Computed values

- wurtzite BeO (P63mc), F on O's site, charge -1, Cs symmetry: HSE06 at r2SCAN's lattice bond length F-Be (the shortest at the defect) 1.489 Å